According to DFT-HSE06, FeNi5W2 (I4/mmm, no. 139) (remark: doubtful: it includes the strain energy of another functional's geometry) has an enthalpy of mixing ΔH_mix from the Pm-3m end members Fe3W and Ni3W of 66.20 meV atom⁻¹.